First-principles data

crystal & functional & remark & result \\
\hline
SiO$_{2}$(amorphous)/HfO$_{2}$(largely crystalline) with a layer of 75% W–25% Sr mixed oxide & r2SCAN with HSE06's opening & a learned potential made the glass & computed E$_{g}$(slab) 3.793 eV \\
Pd(111) on Ta2O5(111) (B-type pentoxide structure) & r2SCAN+rVV10 & this method failed a lab check: a work of adhesion's change between two substrates & interfacial cleavage energy 1.07 J/m²; adhesion energy W$_{ad}$ (capped at twice the metal's surface energy) 1.07 J/m²; contact angle 116 ° \\